{"formula": "Co(0001) on Li3PO4(110) (lithiophosphate structure)", "xc": "r2SCAN+rVV10 with HSE06 band edges", "Schottky barrier to the conduction band [eV]": 4.89}
{"formula": "HfB2/CdSe(10-10) interface", "xc": "r2SCAN with HSE06 band edges", "remark": "this method failed a lab check: a barrier's change between two contacts on one III–V crystal; this method failed a lab check: a barrier's change between two nitrides or other such compounds on Si or Ge", "Schottky barrier to the conduction band [eV]": -0.267, "Schottky barrier to the valence band [eV]": 1.68}